Simulation summary

1. CrIr7 (Fm-3m), +3% biaxial strain in the (111) plane: r2SCAN cell volume per atom 14.7 Å3/atom